formula & space group & case & method & remark & result & experiment \\
\hline
(111)-oriented CsCl-type YAl surface & - & - & r2SCAN & - & work function 3.63 eV & - \\
Sc$_{16}$OsW$_{15}$N$_{48}$ & P1 & - & r2SCAN & - & volume 11.6 Å3/atom & - \\
MnVTe$_{3}$ & P2$_{1}$/m & - & r2SCAN+rVV10 & - & volume 25.3 Å3/atom & - \\
rock-salt YSb & Fm$\bar{3}$m & - & PBEsol & - & formation enthalpy -1.21 eV atom⁻¹ & formation enthalpy -50 kcal/mol (NaCl type) \\
(10$\bar{1}$0)-oriented Mg$_{7}$In$_{4}$ surface & P$\bar{6}$m2 & - & the study of adsorption in BEEF-vdW (on RPBE's structures) & - & BEEF-vdW error estimate for E$_{ads}$(Cl) 0.29 eV & - \\
CuGeAsTe & R3m & - & r2SCAN+rVV10 & - & compression modulus 66 GPa & - \\
ZrTi$_{2}$O$_{6}$ & P1 & - & HSE06 & - & calculated smallest valence-to-conduction band separation at the same k-point 4.44 eV; calculated SOC-corrected band gap 4.44 eV; crystallographic density D$_{x}$ 4.83 g/cm^3; energy relative to the most stable decomposition products 46 meV/atom & ZrTi2O6 (srilankite, Pbcn): density 4.77 g/cm³ \\
RuW7S16 & Amm2 & - & HSE06+D3 & - & volume 16.8 Å3/atom & - \\
alpha-Si3N4 & P31c & interstitial Ga & r2SCAN & - & binding energy of a single interstitial Ga atom -5.24 eV; ΔV$_{rel}$(Ga_i) 7.5 Å^3; change in total magnetization of the cell upon insertion of one Ga atom 1 Bohr magnetons & - \\
K$_{2}$NaInSb$_{2}$ & Cmce & - & HSE06 & - & formation enthalpy -0.56 eV atom⁻¹ & - \\
Ba$_{3}$Ag$_{2}$S$_{4}$ & C2/m & - & HSE06 & - & calculated smallest valence-to-conduction band separation at the same k-point 2.64 eV; calculated SOC-corrected band gap 2.62 eV & - \\
Ti$_{3}$VAl$_{2}$N$_{2}$ & P3m1 & - & r2SCAN & - & crystallographic density D$_{x}$ 4.51 g/cm^3; cohesive energy of the solid 5.62 eV atom⁻¹; DOS at the Fermi level 0.43 per eV per atom & - \\
Na3POS3 & Cmc21 & - & r2SCAN & - & self-trapped hole (STH) level above E$_{v}$ 1.69 eV; hole self-trapping energy 0.63 eV & - \\
Rh$_{2}$Pd$_{3}$ & R$\bar{3}$m & - & r2SCAN & the magnetic order is undecided & maximum local magnetic moment 0.15 Bohr magnetons; saturation magnetization 0.10 T; absolute spin polarisation at the Fermi level 6 %; energy change from FM to the most stable non-FM ordering 0.0 meV per magnetic atom & - \\
(31$\bar{2}$)-oriented Fe$_{4}$AlGe surface & C2/m & - & r2SCAN & - & E$_{surf}$ 1.62 J m⁻² & - \\
(110)-oriented KInSe$_{2}$ surface & I$\bar{4}$2d & - & r2SCAN+rVV10 & - & E$_{surf}$ 0.45 J m⁻² & - \\
ScHf$_{36}$Si$_{17}$C$_{18}$ & P$\bar{6}$m2 & - & r2SCAN & - & compression modulus 164 GPa & - \\
AgGa2AsSe2 & I-4m2 & - & HSE06 with spin-orbit coupling where it matters, at 300 K & - & valence-band DOS effective mass m$_{d}$* from HSE06 0.41 mₑ & - \\
ZrAuGa$_{2}$ & P4/mmm & - & r2SCAN & - & formation enthalpy -0.56 eV atom⁻¹ & - \\
LiMgAs & F-43m & - & r2SCAN & - & formation enthalpy -0.90 eV atom⁻¹ & - \\
SrS$_{2}$ & I4/mcm & - & r2SCAN+rVV10, without spin-orbit coupling, over all directions & - & effective mass of electrons 0.57 mₑ & - \\
Cu16Ga15OsSe24S8 & P1 & - & r2SCAN & - & calculated energy gap 0.41 eV & - \\
Cd$_{16}$ReSi$_{15}$N$_{32}$ & P1 & - & r2SCAN & - & modulus of rigidity 85 GPa; E 221 GPa & - \\
Ag$_{2}$HgSiSeS$_{3}$ & Cm & - & r2SCAN & - & formation enthalpy -0.39 eV atom⁻¹ & - \\
NbPSe & Immm & - & PBEsol & - & compression modulus 143 GPa & - \\
(31$\bar{1}$)-oriented B$_{4}$C surface & Cm & - & r2SCAN+rVV10 & may be polar & E$_{surf}$ 3.46 J m⁻² & - \\
Y$_{4}$TeS$_{2}$ & R$\bar{3}$m & - & r2SCAN & - & modulus of rigidity 40 GPa; E 102 GPa & - \\
Pt13B2 & P-1 & interstitial Co & r2SCAN & - & ΔV$_{rel}$(Co_i) -0.1 Å^3; change in total magnetization of the cell upon insertion of one Co atom 2.62 Bohr magnetons & - \\
ScHf$_{2}$N$_{3}$ & P$\bar{3}$m1 & - & r2SCAN & - & modulus of rigidity 183 GPa; E 443 GPa & - \\
(211)-oriented Mg$_{8}$In surface & I4/mmm & - & r2SCAN & - & work function 3.73 eV & - \\
Sr3MnTi2O9 & P4/mmm & - & r2SCAN & - & volume 11.6 Å3/atom & - \\
(041)-oriented LaGaSn surface & Cmcm & - & r2SCAN+rVV10 & perhaps lowered by a distortion & E$_{surf}$ 0.45 J m⁻² & - \\